First-principles data

According to LAK on r2SCAN geometries, an O atom (neighbours Ga at 1.86 Å (which has 4 O), Zn at 1.97 Å (3 O), In at 2.06 Å (5 O); 2.23 Å from the defect) at an O vacancy (charge 0; the missing O was bonded to 2 Ga and 1 Zn; nearest metals In at 2.1 Å, Zn at 2.1 Å, Ga at 2.2 Å, Ga at 2.9 Å and In at 3.2 Å) in InGaZnO4 with an amorphous structure (remark: such values missed their lab check; a learned potential made the glass) has a NQCC C_Q for ¹⁷O of 5.23 MHz and an asymmetry η_Q of the quadrupole coupling tensor of 0.36.